Calculated properties

Within r²SCAN, calibrated, gamma-Fe2SiO4 [Fd-3m] (element: Fe) is found to have an isomer shift of ⁵⁷Fe of 1.07 mm/s.